Ta₃Au₄ (I4/mmm); r²SCAN; mass density: 17.97 g/cm³; energy relative to competing phases: 13 meV/atom; E_coh per atom: 5.48 eV atom⁻¹; electronic DOS g(E_F): 0.44 per eV per atom
Ga₃IrO₆ (P2₁/m); r²SCAN; mass density: 7.58 g/cm³; energy relative to competing phases: 88 meV/atom; E_coh per atom: 4.96 eV atom⁻¹
Ti₉CdTlB₁₆ (P3m1); r²SCAN; mass density: 5.76 g/cm³; energy relative to competing phases: 28 meV/atom; E_coh per atom: 6.32 eV atom⁻¹; electronic DOS g(E_F): 0.24 per eV per atom
Lu₂Si₃O₃N₄ (P4̄2₁m); r²SCAN; mass density: 6.49 g/cm³; energy relative to competing phases: 67 meV/atom; E_coh per atom: 6.46 eV atom⁻¹